crystal, symmetry, case, functional, remark, result
Ag2CdSiSe2Te2, C2, -, PBEsol, -, atomic volume 28 Å³ per atom
intermetallic La2Fe17, R-3m, -1% (0001) biaxial strain, MACE-MPA-0 (machine-learned potential), -, atomic volume 14 Å³ per atom
yttrium palladium antimonide (YPd6Sb), P4/mmm, -, PET-MAD-S 1.6 (machine-learned potential), -, K_0 126 GPa
Al7AsSb6, I-4m2, -, r2SCAN, -, atomic volume 29 Å³ per atom
MgZn4S3Se2, Imm2, -, r2SCAN, -, Debye characteristic temperature from elastic data 317.0 K
cesium silver gold selenide (CsAgAu2Se2), C2/m, -, PBEsol, without LO-TO splitting, highest Γ-point phonon frequency 255 cm⁻¹
SrCaNI, P-3m1, -, DD-PBE0, -, calculated E_g^dir 3.318 eV
indium bismuth selenide (InBiSe2), C2/c, -, SG4, -, density of states within about 0.2 eV of the Fermi energy 0.194 states/eV per atom